Pd-Ni-Sn compound PdNi<sub>2</sub>Sn<sub>4</sub> [C2/m], (110) face, 11.6 Å slab | HSE06 (remark: doubtful: it includes the strain energy of another functional's geometry) | γ<sub>surf</sub>: 1.13 J m-2
Hf2ZrTiN4 [R-3m], (11-20) surface, 7.9 Å film | r2SCAN+rVV10 | γ<sub>surf</sub>: 3.18 J m-2
Ca-Mg-La compound CaMgLa<sub>2</sub> [P4mm], (110) face, 13.0 Å slab | HSE06 (remark: doubtful: it includes the strain energy of another functional's geometry) | γ<sub>surf</sub>: 0.64 J m-2
Sc<sub>2</sub>SiSe [R-3m], (10-10) face, 10.9 Å slab | LDA (remark: doubtful: it includes the strain energy of another functional's geometry) | γ<sub>surf</sub>: 1.77 J m-2
Y-Pt-Zn compound Y<sub>5</sub>PtZn<sub>4</sub> [P4/mmm], (110) face, 10.0 Å slab | HSEsol (remark: doubtful: it includes the strain energy of another functional's geometry) | γ<sub>surf</sub>: 1.25 J m-2
La-Zn-Ga compound La<sub>3</sub>Zn<sub>2</sub>Ga [Cmmm], (100) face, 5.2 Å slab | HSE06 (remark: doubtful: it includes the strain energy of another functional's geometry) | γ<sub>surf</sub>: 0.84 J m-2
Mg-Ru-Ga compound Mg<sub>2</sub>RuGa [P6<sub>3</sub>/mmc], (10-10) face, 14.9 Å slab | r2SCAN | γ<sub>surf</sub>: 1.60 J m-2
Hf6Zn7 [R-3m], (10-11) surface, 4.4 Å film | PBEsol | γ<sub>surf</sub>: 1.93 J m-2
Ba-La-Zn compound BaLa<sub>2</sub>Zn<sub>3</sub> [P4/mmm], (110) face, 5.3 Å slab | PET-OMAD-S (machine-learned potential) | γ<sub>surf</sub>: 0.63 J m-2
zincblende AlAs, (110) face, 12.1 Å slab | PBEsol | γ<sub>surf</sub>: 0.81 J m-2
Ti-In compound Ti<sub>8</sub>In [I4/mmm], (001) face, 5.9 Å slab | SG4 (remark: doubtful: it includes the strain energy of another functional's geometry) | γ<sub>surf</sub>: 1.88 J m-2
Sc-Ni-Zn compound Sc<sub>4</sub>Ni<sub>5</sub>Zn [P4/mmm], (110) face, 8.8 Å slab | r2SCAN | γ<sub>surf</sub>: 1.34 J m-2
Ba2SrGa [P4/mmm], (110) surface, 11.6 Å film | r2SCAN | γ<sub>surf</sub>: 0.42 J m-2
TbNi2B2C [I4/mmm], (100) face, t_film = 5.2 Å | MACE-MPA-0 (machine-learned potential) | γ<sub>surf</sub>: 1.97 J m-2
Ti-Cr-Ir-Zn compound TiCrIrZn [F-43m], (110) face, 6.4 Å slab | r2SCAN (remark: doubtful) | γ<sub>surf</sub>: 2.31 J m-2
Mg<sub>4</sub>PtPdGe<sub>2</sub> (magnesium platinum palladium germanide) [P-6m2], (11-20) face, 6.6 Å slab | MS-B86bl (remark: doubtful: it includes the strain energy of another functional's geometry) | γ<sub>surf</sub>: 0.97 J m-2
La-Fe-Ag compound La<sub>5</sub>FeAg<sub>2</sub> [Pbam], (010) face, 12.2 Å slab | AM05 (remark: doubtful: it includes the strain energy of another functional's geometry) | γ<sub>surf</sub>: 0.85 J m-2
AgAlSe<sub>2</sub> (silver aluminum selenide) [R-3m], (11-20) face, 7.4 Å slab | PBEsol | γ<sub>surf</sub>: 0.29 J m-2
Sr-Au-Ag compound SrAuAg<sub>2</sub> [R3m], (11-20) face, 9.3 Å slab | HSE06 (remark: doubtful: it includes the strain energy of another functional's geometry) | γ<sub>surf</sub>: 0.68 J m-2
La<sub>4</sub>In<sub>2</sub>O (lanthanum indium oxide) [I4/mmm], (100) face, 9.8 Å slab | r2SCAN+D3(BJ) | γ<sub>surf</sub>: 1.02 J m-2
La<sub>3</sub>B<sub>2</sub>N<sub>4</sub> [Immm], (100) face, 7.2 Å slab | N12 (remark: doubtful: it includes the strain energy of another functional's geometry) | γ<sub>surf</sub>: 1.22 J m-2
Ir-Co-Ni compound IrCo<sub>3</sub>Ni [R3m], (11-20) face, 6.4 Å slab | LDA (remark: doubtful: it includes the strain energy of another functional's geometry) | γ<sub>surf</sub>: 3.28 J m-2
pyrite-type FeTe<sub>2</sub>, (001) face, 9.3 Å slab | PET-OMat-S (machine-learned potential) | γ<sub>surf</sub>: 0.64 J m-2
Y-Pd-Sn compound YPd<sub>2</sub>Sn [Fm-3m], (110) face, 4.7 Å slab | r2SCAN+SOC | γ<sub>surf</sub>: 1.00 J m-2
Ru-Co-Ni compound Ru<sub>2</sub>CoNi [R-3m], (11-20) face, 7.8 Å slab | r2SCAN (remark: doubtful) | γ<sub>surf</sub>: 2.62 J m-2
V-Mo compound VMo [P4/nmm], (110) face, 10.8 Å slab | HSE06 (remark: doubtful: it includes the strain energy of another functional's geometry) | γ<sub>surf</sub>: 3.03 J m-2
Rh-Pt compound Rh<sub>2</sub>Pt<sub>7</sub> [P-31m], (10-10) face, 4.1 Å slab | PET-MAD-S 1.6 (machine-learned potential) | γ<sub>surf</sub>: 2.26 J m-2
Ba-Mg-Ag-In compound BaMgAg<sub>2</sub>In [I-4m2], (100) face, 6.8 Å slab | PET-MAD-S 1.6 (machine-learned potential) | γ<sub>surf</sub>: 0.73 J m-2
Cs2SbOF5 [I4mm], (100) surface, 12.6 Å film | SevenNet-0 (machine-learned potential) | γ<sub>surf</sub>: 0.11 J m-2
AgAuTe (silver gold telluride) [C2/m], (001) face, 16.7 Å slab | HSE06 (remark: doubtful: it includes the strain energy of another functional's geometry) | γ<sub>surf</sub>: 0.21 J m-2
W-Pt-Au compound WPtAu [P4/nmm], (100) face, 9.7 Å slab | PBEsol | γ<sub>surf</sub>: 2.39 J m-2
Sc<sub>6</sub>Al<sub>2</sub>O (scandium aluminum oxide) [Fm-3m], (111) face, 10.1 Å slab | r2SCAN+rVV10 | γ<sub>surf</sub>: 1.56 J m-2